gaseous MoCpH(CO)3, name: tricarbonyl(cyclopentadienyl)hydridomolybdenum | binary-encounter-Bethe (BEB) theory on G0W0 levels//ωB97X-D3(BJ) (remark: not checked against measurements) | electron-impact total ionization cross section (TICS) at 8 eV: 0.0211 Å² | electron-impact total ionization cross section (TICS) at 10 eV: 0.768 Å² | electron-impact total ionization cross section (TICS) at 12 eV: 2.12 Å² | electron-impact total ionization cross section (TICS) at 15 eV: 4.36 Å² | electron-impact total ionization cross section (TICS) at 20 eV: 9.80 Å² | electron-impact total ionization cross section (TICS) at 30 eV: 18.0 Å²
AlN, Mo_Al, net spin 4 μB at charge -1 and 5 μB at charge -2 | HISS (remark: such values missed their lab check) | E_abs for electron photoemission to the conduction band from q = -2 (vertical): 1.92 eV | photon energy of vertical emission on hole capture at charge -2, if radiative: 4.70 eV | vertical optical ionization energy, hole to the valence band, initial charge state -1: 6.59 eV
near-interface O vacancy with added SH, for a-SiO₂ on a-InGaZnO₄, 1.3 Å into the amorphous InGaZnO4 from interface 1 | HSE06 (remark: one site in one model; a lower structure may be missing; the passivant doesn't stay bonded at the defect; includes a wider rearrangement of the stack; not checked against measurements) | binding energy of SH at the defect relative to a free SH radical (positive if bound), same charge +2 before and after: 1.28 eV | binding energy relative to an isolated SH radical (positive if bound) with the Fermi level at the conduction band minimum of amorphous InGaZnO₄: 2.92 eV
a bilayer of GaSe-type Ga2SeTe (Se-Ga-Ga-Te from the bottom) on GaSe-type Ga2SeTe (Te-Ga-Ga-Se from the bottom) in AbbA CbbC stacking, sites lettered from the bottom, anions in capitals | rev-vdW-DF2 (remark: not checked against measurements) | rigid-layer shear mode frequency: 15.6 1/cm | layer-breathing phonon frequency with the layers treated as rigid: 22.3 1/cm